Relaxed structures from a DFT study of interstitial N near the interface of SiO2 on Si(001) (model 2)

They can include metastable forms and reference structures, such as a clean host or a free molecule. Learned potentials proposed many of the starting structures, and made any amorphous part.

A periodic cell (H6NO84Si167, net moment 1 μB), relaxed in HSE06:
258
Lattice="12.1738 0 0 0 12.1738 0 0.0833 -0.0539 29.9199" pbc="T T T"
H 12.12 8.155 0.074
Si 9.061 6.921 0.216
Si 7.037 10.725 0.555
Si 4.128 5.243 0.692
O 7.853 7.899 0.697
Si 0.948 0.385 0.846
O 8.625 5.544 0.942
Si 10.068 2.988 1.116
O 3.929 6.792 1.099
Si 11.16 7.731 1.106
H 3.542 1.214 1.183
Si 0.028 4.077 1.243
O 2.063 11.412 1.182
Si 4.931 1.739 1.253
Si 10.926 11.618 1.29
O 3.011 9.087 1.915
Si 7.331 8.825 1.963
Si 6.17 0.031 2.234
Si 1.148 2.32 2.313
Si 8.755 4.577 2.256
Si 4.761 3.745 2.387
Si 3.57 7.642 2.444
Si 9.942 1.129 2.506
Si 12.066 6.054 2.481
Si 11.013 9.628 2.49
Si 2.535 10.547 2.484
Si 5.611 7.998 3.539
Si 6.759 4.262 3.552
Si 9.049 9.174 3.64
Si 4.377 11.482 3.638
Si 7.95 0.643 3.654
Si 2.977 2.991 3.691
Si 1.814 6.664 3.717
Si 10.293 5.448 3.84
Si 11.669 1.797 3.891
Si 0.657 10.2 3.851
Si 6.157 6.117 4.913
Si 3.7 1.153 4.988
Si 7.331 2.465 4.998
Si 4.963 9.708 5.047
Si 8.514 10.979 5.037
Si 2.416 4.826 5.06
Si 9.663 7.34 5.062
Si 0.07 12.09 5.144
Si 10.996 3.643 5.168
Si 1.251 8.412 5.192
Si 4.317 5.471 6.317
Si 1.918 0.549 6.429
Si 5.511 1.824 6.356
Si 9.136 3.019 6.428
Si 7.884 6.692 6.419
Si 11.526 7.874 6.45
Si 3.131 9.081 6.432
Si 6.731 10.351 6.43
Si 10.358 11.524 6.419
Si 0.643 4.257 6.492
Si 6.123 0.014 7.747
Si 4.912 3.653 7.721
Si 9.766 1.186 7.766
Si 1.279 2.388 7.777
Si 8.528 4.856 7.766
Si 12.171 6.072 7.825
Si 3.721 7.255 7.768
Si 7.311 8.517 7.784
Si 10.964 9.716 7.798
Si 2.505 10.912 7.795
Si 7.949 0.587 9.115
Si 11.611 1.769 9.119
Si 3.099 3.032 9.114
Si 6.719 4.241 9.129
Si 1.864 6.699 9.124
Si 9.136 9.106 9.141
Si 0.639 10.328 9.137
Si 4.323 11.573 9.127
Si 10.346 5.436 9.153
Si 5.513 7.894 9.16
Si 3.696 1.207 10.497
Si 7.32 2.392 10.472
Si 10.975 3.583 10.47
Si 2.48 4.863 10.46
Si 6.159 6.072 10.511
Si 9.752 7.283 10.486
Si 1.252 8.516 10.504
Si 4.919 9.757 10.482
Si 8.556 10.95 10.486
Si 0.035 12.14 10.528
Si 9.15 2.948 11.824
Si 0.639 4.234 11.783
Si 4.311 5.467 11.825
Si 11.565 7.898 11.837
Si 3.086 9.186 11.828
Si 6.74 10.37 11.842
Si 1.881 0.584 11.875
Si 5.517 1.792 11.868
Si 7.984 6.684 11.901
Si 10.367 11.514 11.887
Si 12.181 6.047 13.129
Si 3.753 7.357 13.107
Si 9.682 1.138 13.248
Si 1.26 2.447 13.164
Si 4.938 3.646 13.194
Si 8.619 4.78 13.173
Si 7.419 8.598 13.2
Si 10.985 9.687 13.267
Si 2.455 10.938 13.295
Si 6.059 12.128 13.261
Si 1.86 6.777 14.325
Si 11.584 1.791 14.456
Si 3.098 3.047 14.525
Si 6.79 4.265 14.54
Si 5.584 7.985 14.477
Si 10.432 5.355 14.569
Si 0.61 10.303 14.65
Si 7.831 0.538 14.669
Si 9.183 9.158 14.699
Si 4.271 11.495 14.704
Si 2.751 5.099 15.613
Si 6.5 6.252 15.764
Si 12.099 0.026 15.897
Si 3.601 1.224 15.947
Si 9.542 7.105 15.856
Si 1.23 8.389 15.91
Si 7.27 2.463 15.958
Si 11.023 3.487 15.962
Si 4.9 9.601 16.071
Si 8.497 10.961 16.168
O 8.002 6.664 16.406
Si 4.424 6.162 16.915
N 0.196 3.522 17.113
Si 11.624 7.365 17.133
Si 9.267 2.542 17.225
Si 3.271 8.266 17.224
Si 10.135 0.264 17.258
Si 1.73 0.633 17.258
Si 5.357 2.009 17.275
Si 1.287 4.824 17.383
Si 6.733 9.984 17.547
O 0.285 6.069 17.697
H 2.06 11.634 18.104
Si 0.279 2.196 18.207
O 4.698 3.217 18.15
O 5.968 0.926 18.316
O 11.304 8.211 18.471
O 2.339 4.484 18.619
Si 3.989 4.618 18.562
O 9.099 3.291 18.702
O 3.009 8.502 18.836
Si 5.988 11.649 19.021
Si 7.24 8.368 19.343
O 9.809 10.178 19.254
O 8.799 7.831 19.371
Si 10.463 11.647 19.417
O 6.215 7.093 19.501
Si 10.191 8.65 19.533
O 4.497 11.403 19.615
O 0.328 2.794 19.722
O 12.022 11.633 19.911
O 4.606 5.011 20.01
Si 8.843 3.186 20.299
O 7.04 11.692 20.255
Si 2.898 8.351 20.448
O 9.62 0.136 20.631
O 7.822 1.977 20.595
Si 5.273 6.354 20.621
H 7.042 9.174 20.569
O 2.286 0.062 20.799
O 1.398 7.926 20.871
Si 8.086 0.451 21.047
O 8.164 4.494 20.972
O 4.04 7.337 21.003
O 10.918 8.599 20.962
Si 3.607 11.298 20.954
O 10.241 2.912 21.058
O 3.161 9.77 21.146
Si 11.831 2.718 21.195
Si 0.722 12.097 21.208
Si 12.175 7.891 21.688
O 0.108 1.292 21.8
O 11.732 6.349 21.786
O 6.176 5.904 21.895
O 0.171 3.846 22.208
O 4.504 11.705 22.224
Si 7.261 4.76 22.303
O 0.661 10.987 22.349
H 7.925 0.257 22.489
O 6.547 3.379 22.774
Si 11.998 5.247 22.916
O 0.105 8.614 23.143
O 8.179 5.219 23.566
Si 12.216 10.174 23.577
O 1.102 5.741 23.746
Si 4.572 -0.028 23.77
O 4.934 1.537 23.77
O 10.704 10.708 23.817
O 10.759 5.222 23.934
Si 6.07 2.611 24.117
O 3.129 11.866 24.439
Si 9.371 4.771 24.58
O 5.703 11.355 24.593
O 9.474 3.16 24.724
O 8.194 10.595 24.792
O 7.281 1.83 24.872
O 0.959 10.426 24.893
O 3.194 5.208 25.049
O 5.571 6.328 24.975
O 6.299 8.848 24.968
Si 9.709 11.071 25.039
O 5.431 3.718 25.089
O 9.624 0.516 25.215
Si 1.609 5.38 25.218
Si 6.706 10.361 25.351
Si 8.796 1.892 25.452
Si 4.704 5.075 25.516
Si 2.37 10.938 25.51
O 0.94 3.96 25.658
Si 6.023 7.573 25.898
O 3.303 9.684 25.917
O 9.178 5.457 26.042
O 1.236 6.607 26.211
O 10.295 10.182 26.253
O 2.895 2.421 26.545
O 7.359 7.22 26.731
Si 1.372 2.888 26.799
O 0.437 1.543 26.87
O 2.123 11.733 26.89
O 8.78 2.194 27.037
O 4.841 7.879 26.953
O 6.634 10.529 26.979
O 4.713 5.126 27.132
H 3.613 2.598 27.157
Si 8.264 6 27.267
Si 3.719 8.968 27.314
O 12.005 8.491 27.519
Si 1.071 7.412 27.605
Si 11.116 9.863 27.594
Si 0.894 0.208 27.701
O 7.292 4.785 27.745
O 2.411 8.266 27.946
O 11.997 11.191 27.883
O 5.421 2.888 28.1
O 1.199 3.668 28.185
Si 5.763 4.479 28.157
O 5.481 0.264 28.302
O 4.413 10.016 28.349
Si 5.821 10.841 28.373
O 9.296 0.14 28.539
O 9.128 6.558 28.526
Si 8.876 1.701 28.556
O 0.902 6.255 28.744
O 10 9.772 28.786
Si 5.854 1.647 29.061
O 1.283 0.704 29.194
O 7.448 1.787 29.298
Si 1.316 4.779 29.328
O 9.859 2.637 29.429
O 5.492 5.097 29.614
Si 9.4 11.077 29.617
O 2.873 4.75 29.814

A periodic cell (H6NO84Si167, charge -1), relaxed in HSE06:
258
Lattice="12.1738 0 0 0 12.1738 0 0.0833 -0.0539 29.9199" pbc="T T T"
H 12.093 8.146 0.064
Si 9.049 6.926 0.224
Si 7.037 10.728 0.551
Si 4.105 5.229 0.679
O 7.834 7.906 0.682
Si 0.935 0.391 0.832
O 8.596 5.55 0.939
H 3.528 1.207 1.143
Si 10.052 2.992 1.102
O 3.872 6.776 1.076
Si 11.142 7.733 1.108
Si 4.914 1.734 1.234
Si 0.01 4.082 1.238
O 2.044 11.41 1.16
Si 10.914 11.624 1.279
O 2.98 9.082 1.892
Si 7.309 8.826 1.954
Si 6.151 0.031 2.222
Si 8.731 4.573 2.247
Si 1.126 2.32 2.304
Si 4.739 3.736 2.374
Si 3.536 7.636 2.423
Si 9.918 1.133 2.49
Si 12.041 6.053 2.478
Si 10.987 9.635 2.479
Si 2.511 10.544 2.464
Si 6.734 4.255 3.541
Si 5.581 7.991 3.513
Si 7.926 0.648 3.644
Si 9.023 9.177 3.629
Si 4.351 11.479 3.618
Si 2.953 2.989 3.678
Si 1.788 6.663 3.707
Si 10.264 5.446 3.832
Si 0.631 10.206 3.833
Si 11.641 1.801 3.878
Si 6.122 6.111 4.893
Si 3.672 1.149 4.972
Si 7.301 2.464 4.995
Si 2.383 4.822 5.046
Si 9.629 7.34 5.048
Si 4.933 9.7 5.02
Si 8.482 10.983 5.024
Si 0.04 12.093 5.127
Si 10.964 3.643 5.161
Si 1.214 8.415 5.17
Si 5.476 1.818 6.347
Si 4.281 5.466 6.3
Si 1.886 0.554 6.411
Si 9.104 3.022 6.426
Si 7.846 6.689 6.399
Si 11.492 7.878 6.432
Si 3.095 9.082 6.399
Si 6.693 10.349 6.406
Si 10.328 11.531 6.401
Si 0.61 4.26 6.482
Si 6.08 0.002 7.735
Si 4.868 3.649 7.709
Si 3.667 7.257 7.734
Si 9.733 1.184 7.759
Si 1.24 2.388 7.765
Si 8.493 4.864 7.76
Si 12.134 6.079 7.811
Si 7.269 8.515 7.757
Si 10.928 9.721 7.774
Si 2.472 10.911 7.762
Si 7.911 0.568 9.096
Si 11.576 1.773 9.115
Si 3.052 3.036 9.109
Si 6.676 4.239 9.111
Si 10.313 5.451 9.147
Si 1.822 6.709 9.112
Si 5.451 7.905 9.113
Si 9.098 9.103 9.107
Si 0.611 10.335 9.101
Si 4.269 11.574 9.113
Si 7.279 2.375 10.44
Si 3.634 1.203 10.49
Si 10.938 3.596 10.461
Si 2.422 4.871 10.452
Si 6.085 6.091 10.456
Si 9.724 7.309 10.477
Si 1.209 8.537 10.485
Si 4.857 9.749 10.46
Si 8.523 10.927 10.467
Si 12.188 12.129 10.504
Si 5.471 1.781 11.833
Si 9.107 2.925 11.785
Si 0.588 4.256 11.797
Si 4.261 5.478 11.798
Si 7.903 6.712 11.821
Si 11.54 7.938 11.842
Si 3.026 9.2 11.829
Si 6.684 10.355 11.801
Si 10.358 11.48 11.847
Si 1.82 0.605 11.893
Si 8.484 4.793 13.043
Si 4.883 3.638 13.143
Si 12.087 6.075 13.13
Si 3.656 7.348 13.096
Si 9.739 1.112 13.175
Si 1.168 2.463 13.19
Si 7.344 8.59 13.172
Si 6.032 12.115 13.218
Si 10.985 9.716 13.315
Si 2.427 10.96 13.313
Si 10.217 5.432 14.424
Si 1.783 6.761 14.36
Si 5.492 7.958 14.441
Si 7.886 0.496 14.518
Si 11.47 1.948 14.519
Si 3.062 3.056 14.482
Si 6.729 4.233 14.479
Si 9.115 9.16 14.666
Si 0.618 10.385 14.748
Si 4.268 11.52 14.705
Si 2.592 5.032 15.661
Si 6.279 6.178 15.733
Si 7.467 2.409 15.775
Si 9.268 7.098 15.803
Si 12.175 0.214 15.931
Si 3.694 1.305 15.932
Si 10.962 3.861 16.009
Si 1.275 8.41 15.971
Si 4.895 9.591 16.049
Si 8.516 10.993 16.091
O 7.749 6.657 16.365
Si 0.792 4.337 16.932
O 12.185 7.92 16.89
Si 4.249 6.067 16.989
Si 5.632 2.016 17.126
Si 10.149 0.252 17.168
Si 9.381 2.565 17.177
N 11.515 5.246 17.213
Si 1.837 0.863 17.317
Si 11.022 6.849 17.331
Si 3.298 8.26 17.26
Si 6.747 10.038 17.473
O 5.475 3.447 17.89
H 2.22 11.84 18.11
O 6 0.962 18.305
Si 1.652 2.931 18.523
Si 4.395 4.405 18.618
O 8.941 3.15 18.674
O 10.509 9.907 18.797
O 10.633 7.242 18.864
O 3.07 8.529 18.876
O 3.123 3.475 18.992
Si 6.019 11.672 18.963
Si 10.677 11.471 19.215
Si 7.067 8.614 19.432
O 6.363 7.131 19.478
Si 10.193 8.567 19.642
O 4.554 11.401 19.609
O 12.189 11.743 19.78
O 0.745 2.955 19.867
O 8.608 8.507 19.947
O 5.004 4.927 20.022
O 7.092 11.661 20.176
Si 8.965 3.058 20.28
Si 3.022 8.309 20.477
H 6.327 9.345 20.484
O 9.703 11.809 20.476
Si 5.477 6.35 20.603
O 2.393 0.021 20.846
O 8.151 1.769 20.795
O 10.479 2.878 20.784
O 1.531 7.87 20.936
Si 8.277 0.179 21.008
O 8.3 4.348 21.011
O 4.157 7.24 20.954
O 11.095 8.699 20.971
Si 3.712 11.258 20.97
Si 0.805 12.108 21.148
Si 12.024 2.757 21.173
O 3.308 9.717 21.199
Si 0.109 7.903 21.714
O 0.223 1.304 21.771
O 11.77 6.378 21.82
O 6.398 5.965 21.891
O 4.616 11.681 22.236
O 0.139 3.842 22.32
Si 7.374 4.726 22.29
O 0.638 10.968 22.256
H 8.145 12.022 22.428
O 6.549 3.402 22.742
Si 12.029 5.282 22.958
O 0.208 8.62 23.176
Si 0.081 10.195 23.535
O 8.26 5.15 23.587
Si 4.642 -0.025 23.771
O 4.992 1.541 23.772
O 1.162 5.767 23.752
O 10.734 10.697 23.794
O 10.82 5.3 24.016
Si 6.127 2.623 24.09
O 3.191 11.885 24.432
Si 9.446 4.761 24.621
O 5.755 11.372 24.633
O 7.372 1.856 24.803
O 9.605 3.153 24.762
O 0.99 10.509 24.845
O 8.238 10.587 24.804
O 3.243 5.177 25.038
O 5.603 6.329 24.956
O 6.337 8.85 24.968
Si 9.756 11.061 25.026
O 5.5 3.712 25.096
O 9.68 0.505 25.212
Si 1.662 5.376 25.215
Si 8.865 1.889 25.436
Si 6.753 10.358 25.365
Si 4.755 5.066 25.503
Si 2.403 10.968 25.489
O 0.982 3.956 25.64
Si 6.045 7.571 25.888
O 3.303 9.689 25.9
O 9.2 5.436 26.078
O 1.298 6.591 26.226
O 10.344 10.17 26.235
O 2.904 2.423 26.607
O 7.369 7.205 26.736
O 0.448 1.539 26.849
Si 1.374 2.892 26.8
O 4.851 7.884 26.927
O 2.152 11.749 26.878
O 8.78 2.179 27.021
O 6.681 10.513 26.994
O 4.753 5.135 27.119
H 3.623 2.645 27.204
Si 8.278 5.993 27.285
Si 3.734 8.976 27.294
O 12.034 8.485 27.512
Si 1.103 7.41 27.608
Si 11.146 9.857 27.587
Si 0.914 0.211 27.687
O 7.313 4.779 27.779
O 2.436 8.274 27.947
O 12.029 11.184 27.876
O 5.426 2.893 28.099
O 1.133 3.681 28.172
Si 5.777 4.481 28.164
O 5.5 0.264 28.278
O 4.432 10.022 28.326
Si 5.842 10.842 28.368
O 9.297 0.134 28.522
Si 8.877 1.695 28.542
O 9.14 6.568 28.535
O 0.922 6.266 28.756
O 10.018 9.773 28.769
Si 5.859 1.644 29.051
O 1.282 0.717 29.182
O 7.452 1.786 29.289
Si 1.303 4.775 29.324
O 9.859 2.635 29.412
O 5.482 5.104 29.614
Si 9.404 11.072 29.601
O 2.871 4.709 29.778

A periodic cell (H6NO84Si167, charge -1), relaxed in HSE06:
258
Lattice="12.1738 0 0 0 12.1738 0 0.0833 -0.0539 29.9199" pbc="T T T"
H 12.105 8.163 0.062
Si 9.047 6.941 0.221
Si 7.022 10.74 0.557
Si 4.101 5.251 0.699
O 7.838 7.922 0.69
Si 0.936 0.402 0.835
O 8.605 5.567 0.944
Si 10.042 3.002 1.1
O 3.896 6.805 1.085
Si 11.148 7.748 1.1
H 3.525 1.226 1.188
Si 12.175 4.088 1.242
O 2.051 11.429 1.165
Si 4.913 1.753 1.253
Si 10.913 11.636 1.278
O 2.995 9.107 1.898
Si 7.316 8.845 1.96
Si 6.158 0.051 2.23
Si 1.132 2.335 2.303
Si 8.738 4.592 2.252
Si 4.745 3.76 2.388
Si 3.549 7.662 2.43
Si 9.927 1.148 2.492
Si 12.049 6.07 2.472
Si 10.999 9.649 2.476
Si 2.521 10.568 2.47
Si 6.745 4.284 3.545
Si 5.593 8.018 3.52
Si 7.938 0.67 3.643
Si 9.036 9.2 3.628
Si 4.361 11.504 3.623
Si 2.957 3.012 3.682
Si 1.796 6.687 3.704
Si 10.276 5.469 3.832
Si 0.64 10.229 3.833
Si 11.651 1.821 3.879
Si 6.143 6.145 4.897
Si 3.689 1.178 4.972
Si 7.323 2.493 4.991
Si 2.398 4.851 5.045
Si 9.648 7.367 5.047
Si 4.95 9.731 5.024
Si 8.505 11.009 5.021
Si 0.057 12.117 5.13
Si 10.985 3.668 5.158
Si 1.23 8.442 5.169
Si 5.5 1.851 6.339
Si 4.301 5.501 6.292
Si 1.907 0.586 6.409
Si 9.126 3.052 6.422
Si 7.868 6.726 6.402
Si 11.509 7.91 6.432
Si 3.11 9.117 6.397
Si 6.717 10.382 6.402
Si 10.345 11.56 6.404
Si 0.628 4.29 6.482
Si 6.115 0.04 7.724
Si 4.899 3.686 7.694
Si 3.693 7.295 7.724
Si 9.755 1.218 7.759
Si 1.266 2.42 7.762
Si 8.519 4.897 7.751
Si 12.157 6.113 7.808
Si 7.3 8.559 7.76
Si 10.951 9.754 7.779
Si 2.502 10.95 7.762
Si 7.936 0.607 9.1
Si 11.6 1.81 9.112
Si 3.089 3.074 9.09
Si 6.704 4.273 9.1
Si 10.333 5.493 9.14
Si 1.851 6.748 9.1
Si 5.477 7.946 9.1
Si 9.123 9.152 9.124
Si 0.639 10.38 9.095
Si 4.315 11.609 9.102
Si 7.298 2.416 10.44
Si 10.959 3.638 10.446
Si 2.467 4.91 10.43
Si 6.12 6.132 10.431
Si 0.038 -0.002 10.508
Si 3.69 1.248 10.464
Si 9.747 7.347 10.478
Si 1.254 8.584 10.466
Si 4.911 9.792 10.454
Si 8.557 10.984 10.491
Si 1.879 0.649 11.846
Si 5.497 1.827 11.847
Si 9.128 2.979 11.776
Si 0.62 4.311 11.755
Si 4.309 5.521 11.776
Si 7.918 6.746 11.816
Si 11.579 8.006 11.81
Si 3.076 9.251 11.806
Si 6.726 10.389 11.828
Si 10.39 11.543 11.886
Si 8.498 4.833 13.039
Si 1.244 2.519 13.12
Si 12.159 6.151 13.072
Si 3.745 7.406 13.059
Si 6.056 -0.017 13.231
Si 9.738 1.191 13.207
Si 4.919 3.701 13.152
Si 7.417 8.615 13.195
Si 11.025 9.751 13.327
Si 2.474 11.019 13.276
Si 10.302 5.444 14.333
Si 1.863 6.845 14.289
Si 11.599 1.911 14.457
Si 3.064 3.16 14.465
Si 6.771 4.234 14.508
Si 5.562 7.996 14.452
Si 7.898 0.499 14.558
Si 9.205 9.101 14.716
Si 0.675 10.461 14.71
Si 4.274 11.574 14.711
Si 2.58 5.144 15.657
Si 6.367 6.202 15.733
Si 7.362 2.365 15.838
Si 11.086 3.78 15.779
Si 3.58 1.369 15.886
Si 9.408 6.993 15.85
Si 1.365 8.507 15.887
Si 12.134 0.222 15.958
Si 4.921 9.633 16.053
Si 8.538 10.942 16.09
O 7.857 6.625 16.378
O 12.187 8.076 16.71
Si 0.607 4.867 16.907
Si 4.302 6.14 16.945
Si 5.47 2.011 17.097
Si 10.098 0.194 17.193
N 10.193 3.62 17.175
Si 1.7 1.131 17.274
Si 11.342 6.786 17.273
Si 3.327 8.303 17.261
Si 9.106 2.422 17.454
Si 6.772 10.041 17.487
O 5.346 3.426 17.892
O 5.735 0.899 18.241
H 2.106 0.117 18.28
Si 1.415 3.271 18.393
Si 4.328 4.486 18.554
O 10.558 9.762 18.709
O 2.927 3.734 18.813
O 11.012 7.114 18.838
O 3.056 8.528 18.881
O 8.439 2.523 18.969
Si 5.973 11.666 18.959
Si 10.665 11.322 19.177
Si 7.178 8.532 19.369
O 6.276 7.169 19.471
Si 10.316 8.394 19.527
O 8.731 8.136 19.641
O 4.557 11.243 19.638
O 0.682 3.163 19.828
O 12.161 11.607 19.776
O 4.934 4.937 19.986
O 7.037 11.862 20.15
O 9.639 11.595 20.414
Si 8.839 2.796 20.501
Si 2.982 8.284 20.481
H 6.743 9.344 20.531
O 10.431 2.873 20.636
Si 5.427 6.343 20.592
O 2.374 -0.037 20.817
O 1.489 7.829 20.91
O 11.054 8.636 20.94
O 4.112 7.221 20.974
Si 3.685 11.197 20.984
Si 11.957 2.794 21.09
O 8.192 4.158 21.101
Si 0.781 12.081 21.106
Si 8.284 12.128 21.12
O 3.247 9.672 21.25
O 8.361 1.545 21.42
O 0.214 1.327 21.603
Si 0.078 7.87 21.702
O 11.734 6.351 21.83
O 6.369 5.94 21.858
O 4.582 11.659 22.243
O 12.169 3.796 22.331
Si 7.274 4.674 22.329
O 0.594 11.035 22.303
H 8.093 11.424 22.385
O 6.377 3.412 22.801
Si 11.954 5.247 22.966
O 0.181 8.628 23.14
Si 12.212 10.193 23.536
O 8.168 5.115 23.617
O 4.91 1.506 23.827
O 1.101 5.706 23.755
O 10.683 10.668 23.804
Si 4.59 12.11 23.784
O 10.739 5.308 24.016
Si 6.033 2.599 24.146
O 3.136 11.824 24.422
Si 9.379 4.745 24.628
O 5.711 11.342 24.643
O 7.307 1.849 24.824
O 9.554 3.137 24.759
O 8.196 10.548 24.834
O 0.935 10.468 24.866
O 5.552 6.296 24.985
O 6.282 8.824 24.982
Si 9.709 11.043 25.036
O 3.184 5.167 25.07
O 9.618 0.488 25.203
O 5.42 3.671 25.18
Si 1.601 5.36 25.229
Si 8.81 1.876 25.434
Si 6.705 10.329 25.381
Si 4.692 5.046 25.547
Si 2.351 10.93 25.497
O 0.917 3.951 25.678
Si 5.999 7.546 25.906
O 3.257 9.659 25.922
O 9.155 5.419 26.089
O 1.24 6.597 26.214
O 10.313 10.177 26.255
O 2.87 2.404 26.563
O 7.329 7.193 26.747
Si 1.347 2.874 26.812
O 0.412 1.53 26.869
O 2.115 11.734 26.875
O 8.749 2.171 27.021
O 4.813 7.867 26.953
O 6.631 10.496 27.009
H 3.592 2.593 27.168
O 4.697 5.136 27.161
Si 8.241 5.984 27.296
Si 3.695 8.957 27.318
O 11.995 8.478 27.521
Si 1.059 7.399 27.608
Si 11.116 9.854 27.602
Si 0.888 0.2 27.697
O 7.276 4.771 27.788
O 12.006 11.174 27.902
O 2.395 8.252 27.966
O 5.392 2.885 28.113
O 1.173 3.649 28.201
Si 5.742 4.474 28.181
O 5.458 0.255 28.298
O 4.392 10.009 28.347
Si 5.801 10.832 28.385
O 9.29 0.139 28.529
Si 8.855 1.696 28.543
O 9.113 6.569 28.535
O 0.878 6.242 28.742
O 9.99 9.771 28.787
Si 5.832 1.637 29.062
O 1.281 0.713 29.183
O 7.428 1.772 29.288
Si 1.294 4.77 29.333
O 9.829 2.647 29.413
O 5.473 5.098 29.635
Si 9.388 11.081 29.611
O 2.854 4.748 29.812
